Q: What does evGW0@r²SCAN give for chalcopyrite ZnSiAs2 (I-42d)?
A: The theoretical Eg is 1.76 eV.
When ZnSiAs2 (I-42d) is measured, the band gap is 1.7 eV (chalcopyrite, 300 K, direct).

Task: estimate the SOGGA result for Na4ZnSb2 (R-3m).
Answer: volume 31.4 Å^3/atom

Task: estimate the MACE-MPA-0 (machine-learned potential) result for ordered MnIr2Ga0.5Al0.5 (P4/mmm).
Answer: lowest ω_opt(Γ) (< 0 if imaginary) 83.83 1/cm

Q: What does LDA give for Ga3Al2P3As2 (R3m) (remark: doubtful: it includes the strain energy of another functional's geometry)?
A: The formation energy is -0.44 eV atom⁻¹.

Q: What does PET-MAD-S 1.6 (machine-learned potential) give for AlIn5P6 (P31m)?
A: The elastic modulus C44 is 27.26 GPa, the VRH Poisson's ratio is 0.290, the Vickers hardness predicted by an empirical model is 4.964 GPa, the longitudinal sound speed in the polycrystalline material is 5.024 km/s, the shear sound speed (polycrystalline) is 2.734 km/s and the Debye characteristic temperature from elastic data is 311.5 K.

Task: estimate the rVV10 result for C8H4As2 (P2_1/c) (under 4 GPa) (remark: doubtful: the cell isn't fully relaxed).
Answer: theoretical Eg 0.59 eV

Q: What does SCAN+rVV10 give for Sn2S2TeSe (Pmc21) (remark: doubtful: it includes the strain energy of another functional's geometry)?
A: The formation energy is -0.32 eV atom⁻¹.

Task: estimate the HSE06+D3(BJ) result for C7H12Cl6N6O6 (C2) (at 3 GPa).
Answer: theoretical direct gap Eg,dir 5.368 eV